Calculated properties

compound & space group & system & theory & remark & result \\
\hline
Al & Fm$\bar{3}$m & Cu_Al + O_i defect complex, 108-site supercell & DFT (r2SCAN) & not checked against measurements; may not be converged with the k-mesh; only an order of magnitude, with no vibrational entropy & equilibrium log₁₀[c$_{pair}$/(c$_1$ c$_2$)] in dilute solution at 100 °C (c$_1$ and c$_2$ for unpaired atoms, all concentrations per host atom) 1.7; equilibrium log₁₀[c$_{pair}$/(c$_1$ c$_2$)] in dilute solution at 400 °C (c$_1$ and c$_2$ for unpaired atoms, all concentrations per host atom) 1.5 \\
Br-doped ZnO (P63mc, 6.25% of O sites substituted, 2.6×10²¹ cm⁻³) & - & periodic array of neutral dopants, at the undoped r2SCAN lattice, no spin-orbit coupling & LAK on r2SCAN geometries & the same calculation in HSE06 missed its lab check; the Fermi level is uncertain & Fermi level position above the VBM 3.113 eV; increase in the optical absorption threshold energy 1.876 eV \\
cubic In$_2$O$_3$ & - & F–N defect pair (F$_{\mathrm{i}}$–N$_{\mathrm{O}}$), charge -1, spin 1/2, about C1 symmetry, nucleus: In with 5 O at 2.12 to 2.27 Å and 1 F at 2.22 Å, 2.57 Å from the atom with the most spin & hybrid DFT (HSE06) & a lower, rearranged state exists; the isotropic part lacks core polarization & indium-115 isotropic HFC constant -183 MHz; b(¹¹⁵In) (A∥ = a + 2b) 12.1 MHz \\
beta-Si$_3$N$_4$ & - & P–C defect pair (PSi–CSi), charge -1, C1 symmetry, local vibrational mode: the highest of 5, mainly a stretch of N-P & DFT (r2SCAN) & - & harmonic wavenumber ν̃ 1308 cm-1; ν̃_harm (¹⁴N → ¹⁵N at an N 1.54 Å from the defect P) 1274 cm-1 \\
amorphous SiO$_2$ with a surface OH density of 4.1 nm⁻² & - & B atom (in BCl; bonded to Cl, and to 2 O of the surface) of the adsorbed product of the step O-H* + O-BCl2* → (O)2BCl* + HCl (earlier: BCl3 binds at O-H and loses Cl as HCl), coverage 0.69 per nm² & HSE06 ΔSCF on r2SCAN+rVV10 geometries & its lab check passed, but had no case like this; one small patch, and a learned potential made the glass; the surface is metastable, as it has a lower form; the product may have lower forms & B 1s XPS binding energy referred to the vacuum level of the surface before adsorption and calibrated to a single measured peak 199.11 eV \\
MgO & Fm-3m & in shear on (110) along [001], other stresses relaxed & DFT (r2SCAN) & past the first instability in r2SCAN & stiffness of the softest long-wavelength acoustic mode at a shear strain of 31.5% -2.7 GPa \\
tetragonal (P42/nmc) ZrO2 with Gd on 12.5% of the cation sites and Ta on 12.5% of the cation sites & - & stress-free, one quasi-random Zr24Gd4Ta4O64 cell & HSE06 on r2SCAN+rVV10 geometries & not checked against measurements; 4f levels left out & HOMO offset relative to the polar orthorhombic Pca2_1 phase, with levels aligned at the anions -0.11 eV; conduction band edge relative to that of the polar Pca21 phase, with levels aligned at the anions 0.10 eV \\
gaseous Nb(C8H9S)5 (C8H9S has SMILES Cc1cccc(C)c1[S-]) & - & from the crystal with space group P-1, 2 formula units per primitive cell & rev-vdW-DF2 & - & molecular dipole moment 1.35 D; ⟨Nb–S⟩ 2.400 angstrom \\
perovskite modification of BaTiO$_3$ & - & (111) film at -2% biaxial strain, space group R3m, pseudocubic axes a ≤ b ≤ c, single domain at 0 K and fixed strain & r2SCAN+rVV10 with PBEsol's Born charges and ε∞ & this method missed its lab check; the cell is polar, so this may be a frozen ferroelectric's response & ΔD/(ε$_0$ ΔE) normal to the film between E = ±1 MV/cm 45.6; out-of-plane induced polarization at 1 MV/cm (stiffer sense) 3.50 μC cm⁻²; energy density ∫E dP on charging to 1 MV/cm in the stiffer of the two out-of-plane directions 1.69 J/cm³ \\
gaseous Ru(allyl)I(CO)3 & - & name: (allyl)tricarbonyliodoruthenium & PBE0-D3(BJ)//ωB97X-D3(BJ) & not checked against measurements; probably a little low, as the bonds to iodine come out too short & vertical electron affinity (VEA) 0.28 eV; E(neutral) − E(anion) at the rearranged anion geometry 2.72 eV \\
the reaction CF2O* → CFO* + F* on Rh(111) & - & - & r2SCAN+rVV10//rev-vdW-DF2 & the same calculation in rev-vdW-DF2 missed its lab check; no saddle was found on the path; the slab's lower magnetic state isn't used & energy of the highest point on the proposed path relative to the adsorbed reactant 0.13 eV; maximum energy along the proposed reaction path, relative to the gas-phase reactant -0.75 eV \\
orthorhombic HfO$_2$ (space group Pbca, antipolar) & - & clamped to the polar phase's (101) plane at -3% biaxial strain, in its own lowest orientation & r2SCAN+rVV10 & not checked against measurements & energy relative to the polar orthorhombic Pca2_1 film -34.8 meV per formula unit \\
N in place of one Ni atom 2.0 Å below the ferromagnetic Ni(111) surface & - & N relaxes off the site & BEEF-vdW on rescaled rev-vdW-DF2 geometries & the same calculation in rev-vdW-DF2 missed its lab check on pure metals & N-for-Ni substitutional energy with μ(N) = E(NH$_3$, gas) − (3/2)E(H$_2$, gas) and μ(Ni) = E(FM bulk Ni) per atom 2.41 eV; E$_{seg}$ (vs. equivalent site 4.0 Å deep, negative when this site is preferred) -0.46 eV \\
surface-bound C$_2$H$_4$ on IrSi (011) in the b < a < c axis setting, Si-terminated & - & - & RPBE//rev-vdW-DF2 & the same calculation in rev-vdW-DF2 missed its lab check & ΔE$_{ads}$ (negative for stable adsorption) -0.47 eV; ΔE$_{form}$ (ref. CH$_4$(g) and H$_2$(g)) 1.96 eV \\
gas-phase dissociation MoCl5(NHtBu) → MoCl5 + NHtBu & - & - & r2SCAN-D4//ωB97X-D3(BJ) & not checked against measurements; the neutral has a lower form & BDE(0 K) 1.49 eV \\
clean Si(001)-(2×1) & - & reaction SiHCl(g) → SiHCl* (addition to dangling bonds; the Si atom bridges the two sites) at the two atoms of one dimer (bare Ge and bare Ge), 2.36 nm² cell & HSE06-D3(BJ)//r2SCAN+rVV10 & not checked against measurements & energy of the product relative to the separated reactants -2.76 eV \\
gas-phase reaction Hf(CH3)2Cp2 + Si(OH)(CH3)(OSiH3)2 → Hf(OSi(CH3)(OSiH3)2)(CH3)2Cp + CpH & - & second reactant: a molecular model of a silanol beside a methyl; surface modeled: a low-k organosilicate & PBE0-D3(BJ)//ωB97X-D3(BJ) & not checked against measurements; part of the path wasn't followed, so the barrier may be higher & activation enthalpy ΔH‡ at 298 K for the singlet pathway from isolated reactants 47.4 kJ/mol \\
β-brass (CuZn) & Pm$\bar{3}$m & averaged over orientations, single crystal with fully diffuse surfaces & r2SCAN + a Boltzmann size-effect model & not checked against measurements; its bulk resistivity comes from a calculation that missed its lab check & resistivity of a 5 nm wide square wire at 295 K 17.8 μΩ cm; resistivity of a 10 nm wide square wire at 295 K 10.8 μΩ cm; resistivity of a 20 nm wide square wire at 295 K 7.27 μΩ cm; resistivity of a 50 nm wide square wire at 295 K 5.14 μΩ cm \\
gas-phase reaction SiHCl$_3$ + HI → SiHCl$_2$I + HCl & - & - & CCSD(T)//ωB97X-D3(BJ) & - & H(products) − H(reactants) at 298 K 18.2 kJ/mol \\
surface step SiHF$_3$(ads) → SiHF$_2$(ads) + F(ads) on CsCl-structured RuSi(110) with mixed Ru/Si termination & - & - & rev-vdW-DF2 & this method missed its lab check; the barrier may be too low, as DFT didn't follow the whole path; it probably has a faster way to split; DFT didn't follow the whole path & E$_a$,app (from the gas-phase reactant) 0.76 eV \\
clean (0001) surface of ruthenium & - & reaction Ru(dmbd)(CO)3 → C9H9O3Ru* + H* (by C-H scission; Ru(dmbd)(CO)3 = tricarbonyl(2,3-dimethylbutadiene)ruthenium) at a full inhibitor layer of 3-hexyne (bound by hexyne → C6H9* + ½ H2; 3.2 per nm²), less one molecule per cell,, 1.57 nm² cell & rev-vdW-DF2//r2SCAN+rVV10 & not checked against measurements; a product has no bond to the surface, and might desorb & ΔE$_r$ for forming the adsorbed products from the non-interacting reactants 0.82 eV \\
the first intermediate in the aqueous cleavage of the Si-Si bond of SiH2(OH)-Si(SiH3)(GeH3)2 (a cluster model of SiGe) by HF2⁻ & - & 3 further explicit waters, etchant at 1 mol/L, associative path; at this point: adduct & ωB97M-V/SMD//B3LYP-D4 & - & WBI of the Si–Si bond to the leaving group 0.90; q$_{IAO}$(central Si) 0.95 e; partial charge on the leaving silicon from intrinsic atomic orbital analysis -0.14 e; bond order (Wiberg) of the new Si–F linkage 0.37 \\
atomic Cl adsorbed on GaN(0001), with three Cl for every four top Ga atoms & - & coverage 0.95 per nm² & r2SCAN+rVV10 & not checked against measurements; the slab has an unscreened polarization field; at best metastable, as a reacted form is lower in r2SCAN+rVV10 & binding energy to the surface (negative if bound) -1.02 eV; adsorption energy with respect to 1/2 Cl$_2$(g) 0.29 eV \\
decomposition of surface-bound BF$_2$ to surface-bound BF and fluorine adatom on Ir(211) & - & - & harmonic transition-state theory on rev-vdW-DF2 & this method missed its lab check on barriers & log10 of the forward rate constant in s⁻¹ at 200 °C 3.2; log10 of the forward rate constant in s⁻¹ at 300 °C 4.8; log10 of the forward rate constant in s⁻¹ at 400 °C 5.8; lg(k$_{rev}$/s⁻¹) at 300 °C, site-normalised, unit coverages 5.7 \\
CdTe & F$\bar{4}$3m & coherent twin boundary with (111) as the twin plane, a rotation twin, under 3% tensile strain along the plane's normal, counting the work against that constant stress & PBEsol on r2SCAN geometries & - & change in electron potential energy across the fault in the direction of the cation face 0.003 eV \\
reaction of Y(OH)F(H$_2$O)–OY(OH)$_2$(H$_2$O) (model compound for Y$_2$O$_3$) with HF and the H$_3$O⁺ ion that cleaves the Y–O linkage in water & - & 3 further explicit waters, etchant at 1 mol/L, its parts already together, a path on which the metal first binds the new group & LC-ωPBE-D3(BJ)/SMD//B3LYP-D4 & this method missed its lab check; the change with temperature is unreliable; rough, as its top isn't a saddle; the metal has fewer neighbors than in many solids, so may react far more easily than its film; the metal may hold too few waters; ωB97M-V's barriers on metals are below measured ones; forms with a further bridge, which can be much lower, were left out & per-bond log10 TST rate (rate in s⁻¹) for 1 M preassociated etchant at T = 80 °C 5.5 \\
2H-WS$_2$ & - & C on the S site (CS), 2H polytype, at the measured lattice, charge 0, C3v symmetry, local vibrational mode: the 2nd highest of 2 & DFT-PBEsol & - & harmonic wavenumber ν̃ 631 cm-1 \\
Cu$_2$O & Pn$\bar{3}$m & N on the O site (NO) & DFT (r2SCAN) & - & QTAIM charge of the N atom with the defect in the -1 charge state -1.25 e \\
1T-HfS$_2$-monolayer-supported Ru4 cluster & - & unreacted with the surface & rev-vdW-DF2 & the same calculation in r2SCAN+rVV10 missed its lab check; rests on an intact structure that is metastable against reacting with the surface; the flat form isn't level & energy of the heaped or upright form less the flat-lying form 2.30 eV \\
CaGaN & P4/nmm & r2SCAN structure & r2SCAN + SOC & - & ρ₀λ product along a (constant mean free path approximation) 18.5 ×10⁻¹⁶ Ω m²; ρ₀λ product along c (constant mean free path approximation) 99.2 ×10⁻¹⁶ Ω m²; ρ$_{0λ}$ from the directionally averaged conductivity in the constant-mean-free-path approximation 25.3 ×10⁻¹⁶ Ω m² \\
ligand-exchange intermediate for TaBr$_5$(g) + BH$_3$(g) → TaHBr$_4$(g) + BH$_2$Br(g) & - & singlet, with both the old and the new bonds & PBE0-D3(BJ)//ωB97X-D3(BJ) & not checked against measurements & ΔH(298 K) relative to separated reactants -88.4 kJ/mol \\
rutile GeO$_2$ & P4$_2$/mnm & Ga on the Ge site (GaGe), charge -1, no free-carrier scattering, 1e20 defects/cm³, averaged over directions & r2SCAN + T-matrix and Boltzmann transport & this method missed its lab check on dopants that give free carriers & lattice thermal conductivity κ$_L$ at 300 K in the mass-only approximation for defect scattering 53.5 W m⁻¹ K⁻¹ \\